Calculated properties

Crystal & Space group & Case & Theory & Remark & Result \\
\hline
α-Al₂O₃ & R-3c, #167 & Mg–Zr defect pair (Mg_Al–Zr_Al), energetically preferred configuration in each charge state & DD-r2SCAN & not checked against measurements & transition level above valence band (+1/0) 1.33 eV; pressure coefficient of the transition level's height above the valence band (+1/0) -8 meV/GPa; pressure coefficient of the transition level's depth below the conduction band (+1/0) 59 meV/GPa \\
α-cristobalite SiO₂(101) with a single-silanol density of 4.9 nm⁻² & - & band of the bend of OH bonded to Si (mixed with the C-C stretch of CH3 bonded to C; the lower in wavenumber of 2 such; 2 modes per cell) at the reacting site after the step O-SiMe3* + SiH2(NEt2)2 → O-SiH2(NEt2)* + SiMe3(NEt2) (earlier: SiMe3(NMe2) binds at O-H and loses NMe2 as HNMe2), 1.6 nm² surface cell & rev-vdW-DF2 & not checked against measurements; the product may have lower forms & infrared intensity (per cell, field normal to the surface) 48 km/mol \\
H-passivated diamond(110) & - & neutral As atom on C's site, 1.07 nm² supercell & RPBE//r2SCAN+rVV10 & r2SCAN+rVV10 missed its lab check; a carrier lies partly on the slab's underside; includes a rearrangement of the surface; its electronic state is in doubt & segregation energy from the fifth atomic layer to the top atomic layer (negative if favourable) -4.20 eV \\
(10-10) surface of AlN, otherwise clean & - & reaction C2H5* + H* → C2H6(g) (recombinative desorption) at two top atoms that face each other across a trough (Al-C2H5 and N-H), cell area 1.23 nm² & RPBE//r2SCAN+rVV10 & r2SCAN+rVV10 missed its lab check on barriers; the saddle covers only part of the step & activation barrier (largest rise from a minimum to a saddle) 1.20 eV; overall barrier (largest rise from any state to a later one, desorption included) 1.20 eV \\
the reaction Cu(CH3CH(CH2)CH3)* → Cu(CH3C(CH2)CH3)* + H* on Al/Cu-terminated η2-CuAl(001) (axes b < c < a) & - & - & optB88-vdW//rev-vdW-DF2 & the same calculation in rev-vdW-DF2 missed its lab check; the barrier may be too low, as DFT didn't follow the whole path & activation barrier from the adsorbed reactant 0.86 eV \\
SiH₂I₂* dissociation to SiH₂I* and I* on CH₃CH(CH₃)O-precovered (4.4 nm⁻²), Si-terminated C54-TiSi₂(111) & - & supercell area of 1.36 nm² & RPBE//rev-vdW-DF2 & the layer has a lower arrangement that the search missed; the surface itself rearranges; counts from the reactant's rearranged layer; the top may be too high, as its layer is in a higher form than the reactant's; the search may have missed a lower arrangement of the layer; getting through the layer probably has a higher barrier; no saddle, and the path may rise further & energy of the proposed path's top relative to the gas-phase reactant 2.55 eV \\
Si & - & Ga–In defect pair (Ga_Si–In_Si), total magnetic moment 1 μB for q = -1 and 0 μB for q = -2 & HISS & the pair isn't bound at some charges; such values missed their lab check & emission width at 0 K (hole capture at charge -2) 0.16 eV \\
hydroxylated β-Ga₂O₃(010) with 5.8 terminal and 5.8 bridging OH/nm² & - & reaction O-H* + Sn(iPr)(NMe2)3 → O-Sn(iPr)(NMe2)2* + HNMe2 (first ligand exchange), 1.37 nm² supercell & rev-vdW-DF2//r2SCAN+rVV10 & r2SCAN+rVV10 missed its lab check on barriers; a lower path may exist & activation barrier (from the adsorbed state) 0.12 eV; transition-state energy (relative to the separated reactants) -1.15 eV; reverse barrier (from the adsorbed products) 0.42 eV; overall barrier (largest rise from any state to a later one, desorption included) 0.33 eV \\
splitting of surface-bound MoO₂Br₂ into adsorbed MoOBr₂ and one oxygen adatom on the silicon-terminated (110) face of Mo₃Si precovered with 7.4 chlorine atoms per square nanometer & - & supercell area of 1.35 nm² & rev-vdW-DF2 & this method missed its lab check on clean surfaces' barriers; the saddle has no imaginary mode on a rigid slab; the layer rearranges into a higher form than its reference, and a lower one may exist & energy of the transition state relative to the gas-phase reactant -0.68 eV \\
monoclinic HfO₂ & P2₁/c, #14 & Ti–N defect pair (Ti_Hf–Nᵢ), defect charge 0, electron spin 1/2, point symmetry ~C1 & r2SCAN on HSE06 geometries & this charge is never the stable one & net spin on all the Hf atoms 0.03 electrons; net spin on all the N atoms 0.54 electrons; net spin on all the O atoms 0.47 electrons; net spin on all the Ti atoms -0.04 electrons \\
protonolysis reaction PtF₆ + CH₃C(O)OH → Pt(CH₃C(O)O)F₅ + HF in the gas phase & - & - & r2SCAN-D4//ωB97X-D3(BJ) & the same calculation in ωB97M-V missed its lab check on transition metals' reaction enthalpies; strong spin-orbit coupling is left out & reaction enthalpy at 298 K -47.3 kJ/mol \\
the reaction MoOF4* → MoOF3* + F* on Mo(110) precovered with 3.6 C2H5 per nm² & - & 1.12 nm² cell & optB88-vdW//rev-vdW-DF2 & the same calculation in rev-vdW-DF2 missed its lab check on clean surfaces' barriers; the barrier may be too high, as the path starts above the reactants' lowest state & energy of the transition state relative to the gas-phase reactant -3.17 eV; energy of the transition state less that on the clean surface, both relative to the gas 0.36 eV \\
initially bare Cu(111), after adding 9.1 Cl per nm² & - & one impact of a neutral 25 eV Ar atom, incident along the normal, aimed at a point 0.1 Å from the highest Cu atom, on a line that passes 1.83 Å from Cl 1.6 Å above the top and 1.97 Å from Cl 1.6 Å above the top, slab at 0 K & r2SCAN molecular dynamics & one trajectory, not a mean & greatest recoil energy of any of the slab's Cu atoms 7.75 eV; greatest recoil energy of any of the slab's Cl atoms 4.00 eV \\
bixbyite In₂O₃ & Ia-3, #206 & Mg–Zn defect pair (Mg_In–Zn_In), charge 0, on the In site with 6 O at 2.13 to 2.23 Å, atom: Zn with 5 O at 1.99 to 2.20 Å, part of the defect & PBEsol ΔSCF on r2SCAN geometries & such values missed their lab check, which had only other elements & core-level Zn 2p binding-energy shift (relative to Zn on In's site at charge -1) 0.42 eV \\
freestanding monolayer h-BN with Ru substituted at the N site & - & - & dielectric-dependent range-separated hybrid r2SCAN & such values missed their lab check & transition level above valence band (+1/0) 2.10 eV; transition level relative to the vacuum level (+1/0) -5.75 eV; transition level above valence band (0/-1) 5.16 eV; transition level relative to the vacuum level (0/-1) -2.69 eV \\
bilayer of H-MoSTe (S-Mo-Te from the bottom) in AbA BaB stacking & - & site order: bottom to top, uppercase = anion & r2SCAN+rVV10 & not checked against measurements; rough, as the gap is nearly or fully closed & valence band maximum relative to the vacuum above (at Γ) -3.436 eV; share of the valence band maximum on layer 1 from the bottom 98 %; share of the valence band maximum on layer 2 from the bottom 2 %; conduction band minimum relative to the vacuum above (at K) -3.441 eV; share of the conduction band minimum on layer 1 from the bottom 0.00 %; share of the conduction band minimum on layer 2 from the bottom 100 % \\
glassy Hf₂Si₂O₅N₂ & - & one He atom, most favorable site in one cell, center to nearest glass atom 2.75 Å before insertion, shortest contact after insertion 2.76 Å for He–O, no thermal motion & r2SCAN+rVV10 & a learned potential made the glass & Bader charge of He -0.01 e; largest displacement of an atom of the glass 0.01 Å; strain energy of the glass 0.00 eV \\
reaction Ru(cymene)(tmm)* → Ru(tmm)* + cymene* on Ru(0001) precovered with 7.5 O per nm² & - & 1.59 nm² cell, cymene: p-cymene, tmm: trimethylenemethane & rev-vdW-DF2 & this method missed its lab check on clean surfaces' barriers; the path may rise further; any barrier to entering the layer is left out; only an estimate, as no saddle converged & energy of the transition state relative to the gas-phase reactant 0.12 eV \\
gas-phase reaction SiH₂I₂ + Si(CH₃)₃(N(CH₃)₂) → SiH₂IN(CH₃)₂ + SiI(CH₃)₃ & - & - & transition-state theory with Eckart tunneling on ωB97M-V//ωB97X-D3(BJ) & not checked against measurements & log10 of the reaction probability per collision (100 °C, high-pressure limit) -20.5; log10 of the reaction probability per collision (200 °C, high-pressure limit) -17.8; log10 of the reaction probability per collision (300 °C, high-pressure limit) -16.0; log10 of the reaction probability per collision (400 °C, high-pressure limit) -14.8 \\
β-Si3N4(0001) with 6.0 NH2 and 6.0 NH per nm² & - & band of the N-H stretch of hydrogen-bonded NH2 bonded to Hf and Si (one mode per cell) at the reacting site after the step N-H* + HfCl4 → N-HfCl3* + HCl, 1.5 nm² cell & r2SCAN+rVV10 & such values missed their lab check in r2SCAN+rVV10; the product may have lower forms; rough for a hydrogen-bonded group & anharmonic wavenumber (Morse estimate) 3144 cm-1 \\
individual F atom on the (100) surface of Ir & - & - & transition-state theory on r2SCAN+rVV10 & this method missed its lab check on barriers & rate per path of hopping in the easiest direction (25 °C) 1.4e+08 s⁻¹; rate per path of hopping in the easiest direction (100 °C) 1.3e+09 s⁻¹; rate per path of hopping in the easiest direction (250 °C) 1.6e+10 s⁻¹; rate per path of hopping in the easiest direction (400 °C) 6.7e+10 s⁻¹ \\
an extra Ir atom in borophosphosilicate glass with three B and two P to 14 Si & - & charge 0, mean over cells & DFT (r2SCAN) & the glass is a bond-switching model & Bader charge of Ir (at the start of migration) 0.20 e; net spin moment (at the start of migration) 1 μB; distance from Ir to its nearest atom (at the start of migration) 1.93 Å; strain energy of the glass (at the start of migration) 5.53 eV \\
cubic AlGa₃P₄ & P-43m, #215 & Sr atom occupying an Al lattice site (Sr_Al), ordered alloy & hybrid DFT (HSE06) & - & distance from the Sr atom to its nearest neighbour, P (charge +1) 2.78 Å; displacement of the Sr atom from the lattice site (charge +1) 0.62 Å; distance from the Sr atom to its nearest neighbour, P (charge 0) 2.77 Å; displacement of the Sr atom from the lattice site (charge 0) 0.47 Å; distance from the Sr atom to its nearest neighbour, P (charge -1) 2.75 Å; displacement of the Sr atom from the lattice site (charge -1) 0.11 Å \\
adsorbate-free InP(111)A in its (2×2) phase & - & reaction Sb(CH3)3(g) → Sb(CH3)2* + CH3* (dissociative adsorption; Sb(CH3)2 goes to the P atom and CH3 to the In atom) at two bonded surface atoms (bare In and bare P), 1.80 nm² supercell & transition-state theory on r2SCAN+rVV10 & this method missed its lab check on barriers; a higher saddle may lie on the way; a spin crossing wasn't calculated; its electronic state is in doubt; the path was followed in a higher electronic state & log10 of the rate of crossing the barrier in s⁻¹ (from the gas at 1 Torr, per free site, 400 °C) -7.2; log10 of the rate of crossing the barrier in s⁻¹ (from the gas at 1 Torr, per free site, 550 °C) -5.7; log10 of the rate of crossing the barrier in s⁻¹ (from the gas at 1 Torr, per free site, 700 °C) -4.7; log10 of the rate constant of crossing the barrier in s⁻¹ (from the adsorbed state, 400 °C) -0.7; log10 of the rate constant of crossing the barrier in s⁻¹ (from the adsorbed state, 550 °C) 1.6; log10 of the rate constant of crossing the barrier in s⁻¹ (from the adsorbed state, 700 °C) 3.2 \\
tetragonal Al₃Ta & I4/mmm, #139 & TiAl3-type (D022) structure, pulled in tension along [001] under a constant hydrostatic pressure of 8 GPa, other stresses allowed to relax, with stress and strain zeroed at the pressurized state & DFT (r2SCAN) & past the first instability in r2SCAN & distance between the Ta-Al neighbours that the load stretches most (at 32.5% tensile strain) 3.319 Å \\
bare, unpassivated (10-10) GaN & - & surface Ga atom (bonded to 3 N, and to C of the adsorbate; 0.2 Å above the adsorbate-free surface's top heavy atom) beside reacted AlMe2Cl (split into CH3AlCl (on Ga and N) and CH3 (on Ga)), at a coverage of 1.01/nm² & PBEsol ΔSCF on r2SCAN+rVV10 geometries & its lab check passed, but had no case like this; other products may be lower & core-level Ga 2p3/2 binding-energy shift (relative to the substrate's own line) 0.02 eV \\
Si vacancy with added 3 H near the interface of SiO2 on 4H-SiC(11-20) & - & site 2.3 Å into 4H-SiC from slab interface 1 & hybrid DFT (HSE06) & one site in one model; one charge is only metastable; this method missed its lab check & transition level above valence band of 4H-SiC (+1/0) -0.23 eV \\
Rh(EtCp)(cod) adsorbed on Rh(211) precovered with 7.9 O per nm² & - & 1.78 nm² cell, cod: 1,5-cyclooctadiene & rev-vdW-DF2 & this method missed its lab check on clean surfaces & adsorption energy (negative if bound) -1.55 eV \\
surface-hydroxylated m-ZrO₂(-111) (4.5 OH_br/nm²) & - & N atom (bonded to 2 C and Hf, and to Zr of the surface; one of 2 alike) of intact adsorbed HfCp(NMe2)3, at a coverage of 0.75/nm² & HSE06 ΔSCF on r2SCAN+rVV10 geometries & not checked against measurements; partly dissociated, with a bond stretched by over 18%; at best metastable, as a reacted form is lower; a bond of the surface opens & core-level N 1s binding-energy shift (relative to N bonded to 2 C and Hf in gaseous HfCp(NMe2)3, a mean over 3 such atoms) -0.28 eV \\
the reaction H2* → 2 H* on Si-terminated tetragonal WSi2(112) precovered with 9.6 H per nm² & - & 1.24 nm² cell & r2SCAN+rVV10//rev-vdW-DF2 & the same calculation in rev-vdW-DF2 missed its lab check on clean surfaces' barriers; the layer rearranges into a higher form than its reference, and a lower one may exist & reverse activation barrier from the separately adsorbed products 1.43 eV \\
cubic GaP & F-43m, #216 & Zn_i at the Ga core of the Lomer edge dislocation, Burgers vector 1/2⟨110⟩, line along ⟨110⟩, glide plane (001), core structure: 5/7 ring, one defect per 15.4 Å of line & DFT (r2SCAN) & the crystal between the cell's cores is strongly sheared & distance from Zn to its nearest atom (in the bulk, charge +2) 2.40 Å; Löwdin charge of Zn (in the bulk, charge +2) 1.44 e \\
V_As–F complex near the interface of Al₂O₃ with Ga-terminated GaAs(001) & - & 1.7 Å into the GaAs from interface 1, its upper cation-terminated (001) face against Al₂O₃ & TASK & one site in one model; a metastable level in HSE06; the same calculation in HSE06 missed its lab check & transition level above valence band of GaAs (+2/+1) 0.45 eV \\